Simulation summary

## chalcopyrite copper aluminum selenide, Pd at the Al position (PdAl), on 1 of 10 sublattice sites
r2SCAN+D3(BJ)-ATM results
remark: doubtful: it includes the strain energy of another functional's geometry
substitution energy E_sub: 2.82 eV

## Cr2 Rh1 in Fd-3m, vanadium at the Cr position, on 1 of 16 sublattice sites
PET-OMat-S (machine-learned potential) results
substitution energy E_sub: -0.38 eV

## Au1 Ba1 Ge2 Pd1 in Cmme, Sr at the Ba position (SrBa), on 1 of 6 sublattice sites
HSE06 results
substitution energy E_sub: -0.05 eV

## Al3NP2 in Imm2, Zn substituting for Al (next to 2 N), 1 in 27
r²SCAN results
substitution energy E_sub: 1.49 eV

## zinc tin antimonide in I-42d, Ta at the Sn position (TaSn), on 1 of 8 sublattice sites
r²SCAN results
substitution energy E_sub: 2.11 eV

## platinous sulfide in P4_2/m, Mg at the Pt position (MgPt) (site 3 of 3), on 1 of 16 sublattice sites
r²SCAN results
substitution energy E_sub: -1.74 eV

## Cu2CdGeS3Te in Cm, As substituting for S (site 1 of 2), 1 in 12
PBEsol results
substitution energy E_sub: 1.32 eV

## Nb2 Ta6 Ti1 in P-3m1, Mn at the Nb position (MnNb), on 1 of 8 sublattice sites
HSE06 results
remark: doubtful
substitution energy E_sub: 1.72 eV

## Hf1 N5 Zr5 in P-1, Nb at the Zr position (NbZr) (site 3 of 3), on 1 of 15 sublattice sites
SevenNet-l3i5 (machine-learned potential) results
substitution energy E_sub: 1.22 eV

## MgLa4N in P-1, O substituting for N, 1 in 6
LDA results
remark: doubtful: it includes the strain energy of another functional's geometry
substitution energy E_sub: -2.63 eV

## Cs1 Cu1 Se3 Zr1 in Cmcm, S at the Se position (SSe) (6-fold site), on 1 of 18 sublattice sites
LDA results
remark: doubtful: it includes the strain energy of another functional's geometry
substitution energy E_sub: -0.55 eV

## Ti2Mo3Si4 in P21/c, As substituting for Si (next to 4 Mo, 1 Si and 4 Ti), 1 in 16
PET-OMAD-S (machine-learned potential) results
substitution energy E_sub: 0.51 eV

## Rh1 Sn2 in I4/mcm, Sc at the Sn position (ScSn), on 1 of 16 sublattice sites
PET-MAD-S 1.6 (machine-learned potential) results
substitution energy E_sub: -1.78 eV

## trimagnesium dinitride in Ia-3, Na at the Mg position (NaMg), on 1 of 24 sublattice sites
r2SCAN+rVV10 results
substitution energy E_sub: 3.37 eV

## Cd1 Mg2 S2 Se1 in Cmc2_1, Au at the Mg position (AuMg), on 1 of 12 sublattice sites
PBEsol results
substitution energy E_sub: 3.91 eV

## ordered Ga0.75Al0.25P in I-42m, Se at the P position (SeP), on 1 of 16 sublattice sites
PET-MAD-S 1.6 (machine-learned potential) results
substitution energy E_sub: -0.09 eV